DFT results

formula & symmetry & system & functional & density of states within about 0.2 eV of the Fermi level [states/eV per atom] & energy relative to the unstrained cell [meV/atom] & mean in-plane stress, positive in tension [GPa] \\
\hline
Ag4SbSn & P4/mmm, No. 123 & +1% isotropic strain within the (110) plane & OFR2 & 0.340 & 1.107 & 0.954 \\